According to MS2, cubic FeCoAl2 [#225] (under 5 GPa pressure) has a density of states within about 0.2 eV of the Fermi energy of 0.412 states/eV per atom and an average vF of 4.967 10⁵ m/s.
At the r2SCAN meta-GGA level, tetragonal LaPbO2Br [#107] shows an ε∞ (isotropic average) of 4.514, a directionally averaged long-wavelength refractive index of 2.125 and a ne − no of -0.105.
At the PET-OMat-S (machine-learned potential) level, orthorhombic BaCu2HfS4 [#23] (-2.4% uniaxial deformation along [100]) shows an E_strained − E_unstrained of 2.578 meV/atom and a uniaxial stress (tension positive) of -1.418 GPa.
At the PET-OMat-S (machine-learned potential) level, cubic LiMgHgBi [#216] shows a lowest optical phonon frequency at Γ (imaginary shown as negative) of 56.99 1/cm.